Relaxed structures from a DFT study of interstitial H near the interface of Si3N4 on Si(111)

They can include metastable forms and reference structures, such as a clean host or a free molecule. Learned potentials proposed many of the starting structures, and made any amorphous part.

A periodic cell (H26N83Si172, charge +1), relaxed in r2SCAN:
281
Lattice="11.5491 0 0 0 13.3358 0 -0.9832 0.6514 26.3475" pbc="T T T"
Si 7.43 6.506 0.446
Si 1.613 3.391 0.485
Si 11.141 6.686 0.462
Si 3.617 6.926 0.565
Si 11.225 0.311 0.727
Si 5.276 3.601 0.699
Si 1.79 10.184 0.665
Si 5.687 10.21 0.713
Si 3.492 0.189 0.772
Si 9.319 10.24 0.921
Si 9.346 3.386 0.994
Si 7.493 0.186 1.143
Si 1.641 5.694 1.165
Si 11.315 9.004 1.254
Si 7.474 8.855 1.378
Si 5.443 5.764 1.52
Si 3.687 9.1 1.456
Si 1.573 12.399 1.491
Si 5.466 12.41 1.541
Si 3.483 2.387 1.566
Si 7.258 2.48 1.598
Si 9.322 5.668 1.586
Si 11.325 2.413 1.711
Si 9.434 12.422 1.799
Si 1.657 5.706 3.643
Si 11.315 9.026 3.711
Si 7.441 8.988 3.78
Si 3.629 9.062 3.813
Si 3.545 2.4 3.908
Si 7.377 2.43 3.936
Si 9.343 5.726 3.921
Si 5.502 5.758 3.88
Si 1.622 12.406 3.861
Si 5.477 12.418 3.88
Si 11.297 2.392 4.018
Si 9.417 12.399 4.077
Si 1.681 7.916 4.525
Si 3.544 4.637 4.607
Si 11.309 4.643 4.635
Si 9.389 7.962 4.614
Si 3.562 11.281 4.604
Si 7.412 11.253 4.586
Si 1.658 1.267 4.74
Si 5.473 1.296 4.698
Si 9.32 1.315 4.738
Si 7.408 4.638 4.7
Si 5.516 7.964 4.668
Si 11.322 11.22 4.681
Si 1.677 7.925 6.92
Si 3.576 11.288 6.948
Si 5.491 1.302 7.045
Si 3.547 4.626 6.984
Si 7.419 4.634 7.041
Si 11.277 4.628 6.998
Si 5.5 7.967 7.02
Si 9.363 7.956 6.979
Si -0.249 11.284 7.019
Si 7.396 11.282 6.956
Si 1.661 1.284 7.085
Si 9.321 1.296 7.085
Si -0.252 6.842 7.75
Si 1.673 10.157 7.709
Si 9.336 10.191 7.707
Si 1.627 3.525 7.838
Si 5.48 3.541 7.804
Si 9.343 3.518 7.836
Si 3.583 6.824 7.789
Si 7.42 6.856 7.784
Si 5.481 10.196 7.789
Si -0.282 13.526 7.835
Si 3.591 13.481 7.793
Si 7.387 13.492 7.837
Si 1.673 10.189 10.032
Si 9.336 10.191 10.032
Si -0.25 6.829 10.099
Si 7.395 6.849 10.131
Si 3.608 13.475 10.127
Si 1.624 3.534 10.22
Si 5.524 3.543 10.169
Si 9.332 3.503 10.207
Si 3.61 6.797 10.159
Si 5.477 10.199 10.153
Si 7.377 13.478 10.224
Si -0.271 13.56 10.21
Si -0.267 9.089 10.711
Si 3.588 2.371 10.821
Si 3.54 9.035 10.829
Si 7.429 9.083 10.832
Si 9.335 5.758 10.863
Si 1.674 12.401 10.875
Si 9.354 12.385 10.878
Si 7.404 2.368 11.009
Si 1.665 5.769 11.003
Si -0.309 2.452 11.104
Si 5.532 5.742 11.102
Si 5.451 12.37 11.102
H 5.684 3.482 12.851
Si -0.304 9.085 12.999
Si 3.494 2.362 13.12
Si 3.443 9.07 13.14
Si 7.378 9.092 13.148
Si 9.335 5.842 13.184
Si 9.329 12.309 13.204
Si 1.647 12.446 13.213
Si 6.869 2.692 13.344
Si 1.763 5.827 13.393
Si -0.349 2.668 13.548
Si 5.369 12.307 13.543
Si 5.549 5.807 13.565
Si 9.348 8.077 13.893
Si -0.199 11.246 13.92
Si 1.585 1.335 14.05
Si 5.399 8.135 13.997
Si 3.618 4.49 14.101
Si 1.514 8.08 14.087
Si 7.406 11.239 14.059
Si -0.27 5.118 14.224
Si 3.366 11.124 14.189
Si 9.935 0.881 14.349
Si 5.178 1.167 14.345
Si 7.605 4.788 14.371
H 7.619 11.029 15.521
N 9.682 8.247 15.604
N 5.394 8.728 15.622
N 0.173 11.198 15.647
N 1.914 1.453 15.746
H 7.086 2.167 15.716
N 3.516 3.868 15.694
N -0.55 5.893 15.838
N 1.046 8.425 15.813
N 3.012 10.458 15.831
N 10 13.543 15.92
N 8.102 4.821 16.047
H 9.341 9.117 16.004
N 4.739 1.196 16.085
H 6.151 8.366 16.199
Si 3.315 2.236 16.325
Si -0.426 7.636 16.336
Si 1.356 10.089 16.348
H 1.536 0.756 16.395
Si 4.32 9.582 16.646
N 7.149 2.244 16.731
H -0.28 3.19 16.683
Si 9.727 5.008 16.662
Si -0.505 12.335 16.747
N 10.286 3.382 16.84
Si 7.104 3.92 17.247
N 7.09 12.999 17.245
Si 8.821 13.324 17.208
Si 4.023 4.387 17.282
Si 5.963 1.141 17.352
N 5.632 4.6 17.489
H 3.243 7.633 17.513
H 8.209 7.831 17.549
H 3.546 12.428 17.604
H 1.998 5.435 17.674
N 5.246 10.572 17.686
N 9.709 11.875 17.697
N 3.673 8.51 17.801
N 0.707 13.041 17.78
N 3.246 2.867 17.898
N 2.941 5.529 18.036
N 1.007 10.399 18.041
Si 6.644 11.497 18.037
N 10.85 8.156 18.061
H 0.363 0.551 18.229
N 9.603 5.791 18.189
Si 9.657 2.705 18.279
N 9.404 1.03 18.427
Si 9.293 7.416 18.431
N 7.874 10.346 18.539
N 3.257 12.147 18.535
N 8.169 3.583 18.625
Si 1.601 11.919 18.753
N 5.154 1.429 18.999
H 10.094 5.347 18.958
Si 0.104 9.329 19.064
H 0.172 3.503 19.153
Si 4.495 11.151 19.2
Si 9.262 11.191 19.169
Si 4.455 8.37 19.31
N -0.588 2.891 19.423
N 6.147 8.105 19.369
H 7.351 1.05 19.534
Si 3.771 2.543 19.454
N 5.926 12.072 19.479
Si 3.085 5.567 19.749
Si 7.359 9.245 19.691
Si 8.71 0.656 19.945
H 1.671 1.657 19.922
N 8.493 7.766 20.013
N 10.364 10.14 20.029
Si 7.795 4.167 20.162
N 3.727 7.11 20.152
Si 5.605 13.584 20.166
N 4.072 4.147 20.266
N 6.611 5.405 20.274
N 4.158 9.806 20.277
N 8.618 12.319 20.325
N 1.207 8.991 20.367
N 2.457 1.959 20.494
N 1.534 6.099 20.533
Si 6.838 7.002 20.474
N 1.527 11.951 20.472
Si 2.221 7.674 20.839
H 9.092 7.87 20.841
N 9.289 4.515 20.923
Si 10.388 3.152 21.001
N 9.184 1.809 21.148
N 6.782 3.229 21.224
Si 5.514 4.403 21.219
N 7.22 9.929 21.226
N 4.393 12.939 21.26
Si 1.386 10.473 21.399
N 6.584 0.651 21.567
Si 2.794 12.496 21.638
Si 7.762 11.541 21.729
N 0.346 3.906 21.778
Si 10.232 10.094 21.806
Si 0.672 5.566 21.903
Si 7.623 1.957 21.97
Si 3.793 9.633 22.049
N 6.538 7.348 22.142
Si 2.085 1.945 22.207
N 2.75 8.244 22.383
N 2.769 10.921 22.359
Si 9.432 5.034 22.515
N -0.834 6.203 22.516
N 0.169 10.426 22.536
Si 6.623 8.966 22.559
N 9.141 11.164 22.617
Si 5.507 13.132 22.572
N 9.621 8.692 22.768
N 2.441 13.665 22.775
N 5.191 4.983 22.86
N 6.549 11.888 23.015
H 2.613 5.472 23.105
N 5.101 9.539 23.08
N 0.607 1.909 23.183
N 3.342 2.688 23.242
N 8.059 5.5 23.314
N 1.694 5.877 23.285
N 9.959 3.61 23.395
Si 6.46 6.105 23.386
Si 0.109 3.516 23.483
N 7.823 1.902 23.665
Si 10.496 7.467 23.654
Si 1.988 7.535 23.78
Si 8.923 9.918 23.809
Si 3.312 1.072 24.032
Si 4.396 3.85 23.996
N 4.977 13.908 24.009
N 0.439 8.198 24.142
N 7.306 9.528 24.095
Si 5.961 10.651 24.081
Si 0.214 9.937 24.195
Si 6.368 1.53 24.558
Si 9.133 2.668 24.582
Si 0.594 1.701 24.894
N 5.613 2.99 24.865
N 10.194 10.167 24.92
Si 8.358 5.698 24.996
H 3.926 7.959 24.968
H 2.062 11.172 24.986
N 6.733 6.445 25.147
N 9.685 6.87 25.126
N 0.64 3.482 25.156
H 6.295 3.668 25.205
N 2.977 7.657 25.173
H 4.956 12.259 25.217
N 10.356 1.464 25.346
H 3.337 5.545 25.315
N 1.155 10.828 25.278
H 10.157 11.104 25.306
N 2.171 0.991 25.382
N 3.869 4.685 25.385
N 5.063 11.256 25.377
N 8.547 4.034 25.591
H 7.675 13.326 25.599
H 8.147 11.287 25.832
N 7.079 0.766 25.86

A periodic cell (H26N83Si172, charge -1), relaxed in r2SCAN:
281
Lattice="11.5491 0 0 0 13.3358 0 -0.9832 0.6514 26.3475" pbc="T T T"
Si 1.612 3.391 0.494
Si 7.426 6.513 0.452
Si 11.14 6.689 0.466
Si 3.616 6.929 0.563
Si 11.223 0.313 0.735
Si 5.274 3.604 0.705
Si 1.786 10.187 0.66
Si 5.685 10.211 0.714
Si 3.492 0.19 0.775
Si 9.317 10.241 0.923
Si 9.342 3.39 1.002
Si 7.491 0.187 1.148
Si 1.642 5.695 1.171
Si 11.314 9.005 1.267
Si 7.472 8.857 1.388
Si 5.442 5.767 1.527
Si 3.684 9.103 1.457
Si 1.573 12.4 1.498
Si 5.466 12.409 1.547
Si 3.484 2.387 1.576
Si 7.258 2.481 1.609
Si 9.32 5.671 1.593
Si 11.323 2.415 1.721
Si 9.432 12.421 1.805
Si 1.668 5.703 3.651
Si 11.321 9.024 3.72
Si 7.447 8.99 3.792
Si 3.637 9.062 3.817
Si 3.557 2.396 3.918
Si 7.383 2.426 3.946
Si 9.351 5.722 3.931
Si 5.511 5.757 3.888
Si 1.63 12.403 3.87
Si 5.486 12.415 3.887
Si 11.303 2.389 4.029
Si 9.423 12.396 4.084
Si 1.69 7.915 4.53
Si 3.557 4.634 4.621
Si 11.321 4.641 4.646
Si 9.395 7.959 4.626
Si 3.572 11.279 4.616
Si 7.419 11.253 4.609
Si 5.483 1.29 4.713
Si 7.416 4.635 4.715
Si 5.524 7.963 4.681
Si 11.329 11.218 4.692
Si 1.668 1.266 4.751
Si 9.327 1.31 4.754
Si 1.693 7.921 6.924
Si -0.253 4.624 7.009
Si 3.576 4.617 7.002
Si 5.516 7.966 7.035
Si 9.376 7.952 6.991
Si -0.237 11.279 7.031
Si 3.593 11.285 6.961
Si 7.412 11.301 6.983
Si 1.675 1.279 7.096
Si 5.517 1.287 7.058
Si 9.325 1.284 7.1
Si 7.437 4.623 7.057
Si 1.689 10.153 7.719
Si 9.346 10.186 7.722
Si 1.651 3.522 7.85
Si 5.506 3.518 7.828
Si 9.366 3.506 7.845
Si -0.234 6.84 7.757
Si 3.598 6.821 7.798
Si 7.435 6.847 7.801
Si 5.502 10.197 7.807
Si -0.27 13.523 7.847
Si 3.609 13.48 7.805
Si 7.4 13.498 7.91
Si 1.69 10.195 10.043
Si 9.347 10.208 10.047
Si -0.225 6.844 10.105
Si 3.633 13.463 10.139
Si 1.644 3.524 10.23
Si 5.519 3.535 10.195
Si 9.379 3.508 10.206
Si 3.629 6.8 10.165
Si 7.421 6.826 10.151
Si 5.5 10.207 10.173
Si -0.271 13.554 10.22
Si 7.389 0.291 10.304
Si -0.252 9.098 10.709
Si 3.601 2.36 10.822
Si 3.556 9.036 10.827
Si 7.447 9.068 10.835
Si 9.378 5.753 10.867
Si 1.686 12.407 10.871
Si 9.326 12.405 10.872
Si 1.688 5.766 11.001
Si -0.282 2.452 11.104
Si 5.54 5.725 11.1
Si 5.501 12.387 11.102
Si 7.437 2.671 11.287
H 7.413 4.172 11.916
Si -0.274 9.079 12.998
Si 3.626 2.347 13.123
Si 3.48 9.04 13.142
Si 9.355 5.793 13.186
Si 7.401 9.075 13.155
Si 9.38 12.343 13.196
Si 1.674 12.451 13.209
Si 1.781 5.798 13.394
Si -0.304 2.564 13.542
Si 5.605 5.724 13.541
Si 5.402 12.312 13.542
Si 7.481 2.263 13.703
Si 9.37 8.036 13.869
Si -0.199 11.251 13.881
Si 1.67 1.371 14.013
Si 5.436 8.077 13.994
Si 7.452 11.242 14.017
Si 3.654 4.478 14.082
Si 1.533 8.055 14.066
Si -0.25 5.033 14.195
Si 3.393 11.118 14.164
Si 9.531 1.051 14.306
Si 7.64 4.631 14.341
Si 5.33 1.195 14.351
H 7.634 11.038 15.49
N 9.683 8.221 15.591
N 5.387 8.693 15.62
N 0.152 11.214 15.626
N 1.944 1.46 15.73
N 3.538 3.873 15.69
H 7.109 2.139 15.81
N -0.539 5.868 15.823
N 1.043 8.425 15.798
N 3.005 10.453 15.814
N 9.871 13.577 15.866
H 9.379 9.119 15.958
N 4.767 1.215 16.083
N 8.088 4.824 16.053
H 6.146 8.353 16.208
Si 3.337 2.236 16.31
Si -0.42 7.611 16.306
Si 1.335 10.101 16.317
H 1.537 0.768 16.361
H -0.312 3.157 16.638
Si 9.717 5.009 16.636
Si 4.307 9.57 16.62
Si -0.572 12.39 16.658
N 7.144 2.257 16.824
N 10.271 3.383 16.843
Si 8.779 13.353 17.195
Si 7.101 3.95 17.267
Si 4.025 4.392 17.275
N 7.054 13.012 17.267
Si 5.942 1.151 17.376
N 5.626 4.624 17.528
H 3.227 7.632 17.506
H 8.19 7.838 17.538
H 3.524 12.432 17.577
H 1.987 5.423 17.667
N 5.228 10.568 17.673
N 9.684 11.901 17.67
N 0.662 13.05 17.731
N 3.664 8.505 17.791
N 3.25 2.869 17.893
N 2.927 5.524 18.035
N 10.846 8.155 18.048
N 1.004 10.396 18.024
Si 6.62 11.503 18.03
H 0.33 0.559 18.191
N 9.599 5.798 18.17
Si 9.643 2.715 18.277
N 9.39 1.04 18.432
Si 9.287 7.422 18.402
N 7.858 10.358 18.531
N 3.229 12.158 18.511
N 8.174 3.611 18.647
Si 1.564 11.933 18.709
H 10.177 5.394 18.898
N 5.132 1.431 19.023
Si 0.094 9.336 19.037
H 0.164 3.506 19.144
Si 9.253 11.21 19.138
Si 4.463 11.151 19.17
Si 4.442 8.372 19.297
N -0.593 2.896 19.423
N 6.135 8.112 19.37
H 7.339 1.068 19.548
Si 3.759 2.548 19.451
N 5.894 12.064 19.479
Si 3.076 5.569 19.743
Si 7.351 9.252 19.678
Si 8.701 0.666 19.94
H 1.638 1.711 19.919
N 8.484 7.774 19.997
N 10.352 10.154 20.01
N 3.713 7.115 20.147
Si 7.794 4.179 20.175
Si 5.589 13.58 20.17
N 4.06 4.152 20.276
N 6.606 5.413 20.291
N 4.135 9.81 20.262
N 8.603 12.327 20.313
N 1.188 8.996 20.358
N 1.513 11.964 20.445
N 2.437 1.967 20.494
N 1.522 6.104 20.534
Si 6.835 7.011 20.47
Si 2.207 7.682 20.828
H 9.089 7.877 20.819
N 9.285 4.519 20.942
Si 10.38 3.158 20.995
N 9.18 1.813 21.156
N 6.775 3.236 21.235
Si 5.505 4.408 21.221
N 7.207 9.935 21.217
N 4.378 12.955 21.27
Si 1.367 10.486 21.372
N 6.577 0.651 21.57
Si 2.775 12.507 21.62
Si 7.747 11.551 21.712
N 0.338 3.91 21.788
Si 10.219 10.104 21.786
Si 0.666 5.571 21.906
Si 7.617 1.959 21.971
Si 3.777 9.644 22.032
N 6.533 7.356 22.142
Si 2.071 1.951 22.206
N 2.749 10.93 22.339
N 2.739 8.252 22.374
Si 9.429 5.037 22.529
N -0.838 6.207 22.525
Si 6.609 8.975 22.548
N 0.155 10.439 22.52
N 9.126 11.171 22.603
Si 5.496 13.138 22.574
N 9.614 8.7 22.759
N 2.426 13.669 22.772
N 5.183 4.991 22.866
N 6.538 11.891 23.011
H 2.611 5.486 23.102
N 5.085 9.549 23.067
N 0.597 1.913 23.19
N 3.332 2.691 23.244
N 8.054 5.508 23.321
N 1.691 5.885 23.286
N 9.955 3.622 23.417
Si 6.455 6.113 23.387
Si 0.101 3.52 23.491
N 7.818 1.906 23.668
Si 10.488 7.479 23.652
Si 1.982 7.547 23.774
Si 8.911 9.926 23.794
Si 3.3 1.074 24.029
Si 4.389 3.855 23.998
N 4.967 13.911 24.013
N 0.432 8.211 24.133
N 7.294 9.533 24.084
Si 5.95 10.655 24.073
Si 0.203 9.95 24.179
Si 6.361 1.533 24.559
Si 9.124 2.673 24.591
Si 0.587 1.704 24.9
N 5.606 2.993 24.864
N 10.182 10.173 24.904
Si 8.351 5.706 25.004
H 3.918 7.972 24.963
H 2.047 11.186 24.977
N 6.726 6.454 25.15
N 9.68 6.88 25.127
N 0.64 3.484 25.163
H 6.288 3.67 25.206
N 2.972 7.666 25.168
H 4.951 12.259 25.219
H 3.334 5.548 25.32
N 1.142 10.838 25.269
H 10.143 11.098 25.313
N 2.165 0.99 25.383
N 10.35 1.468 25.352
N 3.864 4.688 25.389
N 5.056 11.255 25.375
N 8.535 4.04 25.598
H 7.676 13.335 25.601
H 8.144 11.284 25.832
N 7.073 0.77 25.861

A periodic cell (H26N83Si172, net moment 1 μB), relaxed in r2SCAN:
281
Lattice="11.5491 0 0 0 13.3358 0 -0.9832 0.6514 26.3475" pbc="T T T"
Si 7.428 6.514 0.45
Si 1.613 3.395 0.49
Si 11.14 6.692 0.463
Si 3.616 6.933 0.562
Si 11.223 0.317 0.733
Si 5.275 3.607 0.702
Si 1.787 10.191 0.656
Si 5.685 10.215 0.713
Si 3.492 0.194 0.773
Si 9.318 10.246 0.92
Si 9.343 3.393 1
Si 7.492 0.191 1.146
Si 1.642 5.699 1.168
Si 11.315 9.009 1.255
Si 7.473 8.863 1.386
Si 5.443 5.77 1.523
Si 3.685 9.107 1.453
Si 1.573 12.403 1.494
Si 5.466 12.413 1.544
Si 3.484 2.392 1.571
Si 7.258 2.485 1.604
Si 9.322 5.675 1.591
Si 11.324 2.419 1.717
Si 9.433 12.426 1.802
Si 1.668 5.708 3.649
Si 11.322 9.03 3.712
Si 7.448 8.996 3.789
Si 3.636 9.067 3.812
Si 3.555 2.403 3.913
Si 7.384 2.433 3.94
Si 9.351 5.73 3.927
Si 5.511 5.762 3.884
Si 1.629 12.408 3.865
Si 5.484 12.421 3.882
Si 11.304 2.396 4.025
Si 9.424 12.402 4.08
Si 1.689 7.92 4.525
Si 3.559 4.639 4.618
Si 11.319 4.647 4.643
Si 9.397 7.966 4.62
Si 3.571 11.284 4.61
Si 7.419 11.263 4.603
Si 1.668 1.271 4.745
Si 5.482 1.297 4.702
Si 9.327 1.316 4.744
Si 7.417 4.641 4.708
Si 5.524 7.969 4.674
Si 11.33 11.222 4.686
Si 1.689 7.927 6.918
Si 5.506 1.297 7.046
Si -0.252 4.631 7.006
Si 3.574 4.625 7
Si 7.439 4.633 7.049
Si 5.515 7.97 7.026
Si 9.376 7.958 6.984
Si -0.235 11.284 7.025
Si 3.59 11.288 6.953
Si 7.41 11.296 6.979
Si 1.675 1.286 7.09
Si 9.335 1.295 7.09
Si 1.688 10.157 7.716
Si 9.349 10.194 7.716
Si 1.652 3.527 7.846
Si 5.511 3.525 7.819
Si 9.365 3.513 7.84
Si -0.236 6.847 7.756
Si 3.596 6.829 7.791
Si 7.435 6.856 7.793
Si 5.497 10.201 7.8
Si -0.266 13.527 7.842
Si 3.606 13.482 7.799
Si 7.4 13.514 7.876
Si 1.687 10.198 10.039
Si 9.336 10.208 10.039
Si 7.415 6.829 10.141
Si -0.232 6.851 10.103
Si 3.621 13.47 10.132
Si 1.645 3.541 10.224
Si 5.51 3.536 10.187
Si 9.396 3.506 10.203
Si 3.618 6.813 10.157
Si 5.501 10.207 10.163
Si -0.257 13.565 10.213
Si 7.385 13.528 10.271
Si -0.256 9.108 10.717
Si 3.598 2.361 10.83
Si 3.556 9.046 10.834
Si 7.443 9.07 10.841
Si 9.373 5.755 10.865
Si 1.686 12.404 10.879
Si 9.36 12.405 10.893
Si 1.682 5.779 11.008
Si -0.267 2.453 11.117
Si 5.524 5.733 11.084
Si 5.471 12.385 11.122
Si 7.453 2.576 11.254
H 7.363 4.034 11.884
Si -0.275 9.074 13.003
Si 3.618 2.346 13.129
Si 3.48 9.038 13.148
Si 9.359 5.786 13.188
Si 7.402 9.074 13.159
Si 9.384 12.342 13.213
Si 1.674 12.446 13.215
Si 1.782 5.802 13.399
Si 5.603 5.715 13.533
Si -0.295 2.57 13.554
Si 5.403 12.308 13.561
Si 7.49 2.259 13.722
Si 9.366 8.033 13.874
Si -0.196 11.244 13.891
Si 1.67 1.363 14.025
Si 5.438 8.076 13.997
Si 7.455 11.239 14.026
Si 3.65 4.475 14.086
Si 1.533 8.056 14.075
Si -0.245 5.034 14.205
Si 3.391 11.113 14.174
Si 9.549 1.052 14.317
Si 5.318 1.193 14.355
Si 7.646 4.63 14.357
H 7.641 11.034 15.497
N 9.683 8.217 15.591
N 5.386 8.676 15.624
N 0.156 11.214 15.63
N 1.949 1.454 15.737
N 3.536 3.873 15.691
H 7.071 2.154 15.806
N -0.537 5.867 15.823
N 1.042 8.425 15.8
N 3.007 10.448 15.817
N 9.872 13.574 15.869
H 9.364 9.106 15.966
N 4.77 1.217 16.082
N 8.092 4.823 16.055
H 6.135 8.325 16.218
Si 3.338 2.237 16.317
Si -0.42 7.612 16.315
Si 1.337 10.1 16.326
H 1.537 0.768 16.375
Si 9.724 5.007 16.644
Si 4.31 9.563 16.627
H -0.306 3.161 16.654
Si -0.569 12.388 16.667
N 7.142 2.259 16.819
N 10.272 3.379 16.842
Si 8.778 13.35 17.2
Si 7.1 3.951 17.273
Si 4.024 4.396 17.279
N 7.054 13.01 17.265
Si 5.944 1.148 17.383
N 5.627 4.632 17.517
H 3.229 7.626 17.512
H 8.193 7.834 17.54
H 3.525 12.431 17.577
H 1.985 5.421 17.673
N 5.229 10.566 17.671
N 9.683 11.899 17.671
N 0.663 13.052 17.734
N 3.664 8.502 17.795
N 3.255 2.872 17.895
N 2.926 5.526 18.037
N 10.846 8.155 18.049
N 1.003 10.397 18.027
Si 6.622 11.5 18.033
H 0.325 0.556 18.199
N 9.604 5.797 18.173
Si 9.644 2.713 18.28
N 9.389 1.039 18.432
Si 9.287 7.421 18.409
N 7.859 10.355 18.531
N 3.23 12.156 18.51
N 8.172 3.609 18.647
Si 1.566 11.933 18.714
H 10.166 5.385 18.911
N 5.133 1.429 19.022
Si 0.095 9.335 19.043
H 0.166 3.504 19.149
Si 9.253 11.208 19.142
Si 4.463 11.15 19.172
Si 4.443 8.371 19.302
N -0.594 2.895 19.424
N 6.136 8.111 19.37
H 7.34 1.066 19.546
Si 3.76 2.548 19.455
N 5.894 12.064 19.478
Si 3.076 5.569 19.747
Si 7.352 9.251 19.681
Si 8.701 0.664 19.944
H 1.646 1.687 19.921
N 8.485 7.773 20
N 10.353 10.152 20.011
Si 7.794 4.178 20.178
N 3.715 7.114 20.15
Si 5.589 13.579 20.172
N 4.061 4.152 20.275
N 6.606 5.412 20.289
N 4.136 9.809 20.264
N 8.603 12.325 20.314
N 1.19 8.996 20.359
N 1.513 11.964 20.447
N 2.439 1.967 20.494
N 1.523 6.104 20.534
Si 6.834 7.01 20.471
Si 2.208 7.681 20.831
H 9.089 7.875 20.824
N 9.286 4.52 20.94
Si 10.381 3.158 20.998
N 9.179 1.813 21.156
N 6.775 3.235 21.235
Si 5.506 4.408 21.222
N 7.208 9.935 21.218
N 4.379 12.953 21.27
Si 1.369 10.486 21.375
N 6.579 0.649 21.57
Si 2.776 12.507 21.624
Si 7.748 11.55 21.716
N 0.339 3.91 21.787
Si 10.219 10.103 21.788
Si 0.666 5.571 21.906
Si 7.617 1.959 21.972
Si 3.777 9.644 22.035
N 6.532 7.355 22.143
Si 2.071 1.952 22.207
N 2.75 10.93 22.341
N 2.739 8.253 22.376
Si 9.429 5.038 22.527
N -0.838 6.208 22.524
N 0.156 10.438 22.521
Si 6.61 8.975 22.55
N 9.128 11.171 22.605
Si 5.497 13.137 22.576
N 9.614 8.699 22.76
N 2.426 13.67 22.773
N 5.184 4.99 22.866
N 6.539 11.892 23.013
H 2.611 5.486 23.103
N 5.086 9.549 23.069
N 0.597 1.914 23.19
N 3.332 2.692 23.244
N 8.054 5.508 23.32
N 1.69 5.885 23.287
N 9.955 3.622 23.415
Si 6.455 6.114 23.387
Si 0.102 3.522 23.49
N 7.817 1.908 23.669
Si 10.489 7.479 23.651
Si 1.981 7.547 23.775
Si 8.912 9.925 23.796
Si 3.301 1.075 24.029
Si 4.389 3.855 23.998
N 4.968 13.912 24.014
N 0.432 8.211 24.136
N 7.295 9.533 24.087
Si 5.951 10.655 24.075
Si 0.204 9.95 24.18
Si 6.36 1.535 24.56
Si 9.124 2.674 24.59
Si 0.588 1.705 24.899
N 5.605 2.994 24.868
N 10.183 10.176 24.908
Si 8.352 5.707 25.002
H 3.918 7.975 24.962
H 2.048 11.19 24.973
N 9.681 6.88 25.127
N 0.64 3.486 25.162
H 6.288 3.671 25.206
N 6.728 6.454 25.151
N 2.972 7.667 25.169
H 4.95 12.261 25.216
H 3.335 5.552 25.317
N 1.145 10.84 25.268
H 10.145 11.109 25.301
N 2.165 0.993 25.383
N 10.35 1.47 25.353
N 3.864 4.691 25.388
N 5.057 11.257 25.376
N 8.537 4.041 25.598
H 7.673 13.334 25.6
H 8.142 11.29 25.832
N 7.074 0.771 25.862
